unsupported 8-cation-layer Hf<sub>0.5</sub>Zr<sub>0.5</sub>O<sub>2</sub> (110) slab cleaved from the monoclinic P21/c phase, Hf/Zr alternating plane by plane, coverage of 1 added O (as peroxide) per 38 Å² on each face by r²SCAN+rVV10 (remark: not checked against measurements) => mean cation Bader charge in cation layer 1 (counted from the face with the higher vacuum level) 2.61 e, mean cation Bader charge in cation layer 2 (counted from the face with the higher vacuum level) 2.65 e, mean cation Bader charge in cation layer 3 (counted from the face with the higher vacuum level) 2.66 e, mean cation Bader charge in cation layer 4 (counted from the face with the higher vacuum level) 2.66 e, mean cation Bader charge in cation layer 5 (counted from the face with the higher vacuum level) 2.66 e, mean cation Bader charge in cation layer 6 (counted from the face with the higher vacuum level) 2.66 e